{"formula": "gas-phase ligand exchange via proton transfer PtCl₂(CO)₂ + CH₃C(O)OH → Pt(CH₃C(O)O)Cl(CO)₂ + HCl", "xc": "PBE0-D3(BJ)//ωB97X-D3(BJ)", "remark": "the same calculation in ωB97M-V missed its lab check on activation energies", "H(TS) − ΣH(isolated starting reactants) at 298 K for step 2 of 2 on the singlet path [kJ mol⁻¹]": 13.7}
{"formula": "gas-phase protolysis Ru(C2H5)Cp(CO)2 + CH3OH → Ru(CH3O)Cp(CO)2 + C2H6", "xc": "PBE0-D3(BJ)//ωB97X-D3(BJ)", "remark": "the same calculation in ωB97M-V missed its lab check on activation energies; part of the path wasn't followed, so the barrier may be higher", "H(TS) − ΣH(isolated starting reactants) at 298 K for step 2 of 2 on the singlet path [kJ mol⁻¹]": 66.3}
{"formula": "gas-phase oxidative addition of GeH₄ to Rh(CH₂CHCH₂)(CO)₂ to form RhH(CH₂CHCH₂)(GeH₃)(CO)₂", "xc": "PW6B95-D3(BJ)//ωB97X-D3(BJ)", "remark": "the same calculation in ωB97M-V missed its lab check on activation energies; part of the path wasn't followed, so the barrier may be higher", "enthalpy of the singlet transition state relative to the separated reactants at 298 K [kJ mol⁻¹]": 16.3}
{"formula": "gas-phase ligand exchange Nb((CH3)3CN)(N(CH3)2)3 + BCl3 → Nb((CH3)3CN)(N(CH3)2)2Cl + BCl2N(CH3)2", "xc": "PBE0-D3(BJ)//ωB97X-D3(BJ)", "remark": "not checked against measurements", "H(TS) − ΣH(isolated starting reactants) at 298 K for step 2 of 2 on the singlet path [kJ mol⁻¹]": -142.8}
{"formula": "gas-phase ligand exchange via proton transfer NbI₅ + HN(CH₃)₂ → Nb(N(CH₃)₂)I4 + HI", "xc": "PW6B95-D3(BJ)//ωB97X-D3(BJ)", "remark": "the same calculation in ωB97M-V missed its lab check on activation energies; one step's saddle wasn't found in DFT", "H(TS) − ΣH(isolated starting reactants) at 298 K for step 2 of 2 on the singlet path [kJ mol⁻¹]": 18.4}
{"formula": "gas-phase proton-transfer reaction PtF₆ + HBr → PtBrF₅ + HF", "xc": "ωB97M-V//ωB97X-D3(BJ)", "remark": "this method missed its lab check on activation energies; strong spin-orbit coupling is left out", "enthalpy change from the isolated reactants to the transition state of step 2 of 2 on the S = 1 surface at 298 K [kJ mol⁻¹]": -93.6}
{"formula": "gas-phase ligand exchange Hf(N(CH3)2)3Cp + BH3 → HfH(N(CH3)2)2Cp + BH2N(CH3)2", "xc": "ωB97M-V//ωB97X-D3(BJ)", "remark": "not checked against measurements", "H(TS) − ΣH(isolated starting reactants) at 298 K for step 2 of 2 on the singlet path [kJ mol⁻¹]": -121.8}
{"formula": "the gas-phase silylation IrCl(CO)3 + Si2Cl6 → Ir(SiCl3)(CO)3 + SiCl4", "xc": "PBE0-D3(BJ)//ωB97X-D3(BJ)", "remark": "not checked against measurements", "H(TS) − ΣH(isolated starting reactants) at 298 K for step 2 of 2 on the singlet path [kJ mol⁻¹]": -15.2}